Calculated properties

ScHfRuCo in P4mm, (110) surface, 4.5 Å film; DFT-r2SCAN (remark: doubtful); E_surf 2.13 J m-2
(1 0 0)-oriented PbLiCsSe₂ surface in C2/m, 7.6 Å film; DFT (LDA) (remark: doubtful: it includes the strain energy of another functional's geometry); E_surf 0.12 J m-2
(1 1 0)-oriented MoTaHf₂Si₂ surface in Pmc2₁, 9.7 Å film; r2SCAN+D3(BJ)-ATM+SOC (remark: doubtful: it includes the strain energy of another functional's geometry); E_surf 3.22 J m-2
(0 1 0)-oriented Pd₂B surface in Pnnm, 12.7 Å film; MACE-MPA-0 (machine-learned potential); E_surf 1.59 J m-2
(101̄0)-oriented Ir₅Cr surface in P6̄2m, 4.1 Å film; SevenNet-l3i5 (machine-learned potential); E_surf 3.11 J m-2
(112̄0)-oriented Rb₃HCl₂ surface in P3̄m1, 9.0 Å film; PET-OMAD-S (machine-learned potential); E_surf 0.22 J m-2
(0 0 1)-oriented Au₂Sr₃Ge₂ surface in C2/m, 7.2 Å film; optPBE-vdW (remark: doubtful: it includes the strain energy of another functional's geometry); E_surf 0.83 J m-2
(0 1 0)-oriented CoMgAs surface in Pnma, 7.9 Å film; DFT-PBEsol; E_surf 1.24 J m-2
(1 1 0)-oriented Rh₂TaMg surface in P4/mmm, 6.4 Å film; MACE-MPA-0 (machine-learned potential); E_surf 1.70 J m-2
(0 0 1)-oriented BiYBa surface in I4/mmm, 9.1 Å film; DFT-PBEsol; E_surf 0.28 J m-2
Ag3Cu in P4/nmm, (101) surface, 8.4 Å film; EAM (force field); E_surf 1.06 J m-2
(0 0 1)-oriented InPd surface in P2₁3, 5.2 Å film; TM (remark: doubtful: it includes the strain energy of another functional's geometry); E_surf 1.29 J m-2
CoCuAl3 in R3m, (11-20) surface, 5.5 Å film; DFT-r2SCAN (remark: doubtful); E_surf 1.24 J m-2
(0 1 0)-oriented CdCu₂GeSSe₃ surface in Cm, 8.0 Å film; DFT-PBEsol; E_surf 0.54 J m-2
(101̄0)-oriented Zn₆Y₂Ge₃ surface in P6̄2m, 6.5 Å film; SG4 (remark: doubtful: it includes the strain energy of another functional's geometry); E_surf 1.17 J m-2
(112̄0)-oriented MnLiKCl₆ surface in P312, 6.2 Å film; DFT-r2SCAN; E_surf 0.25 J m-2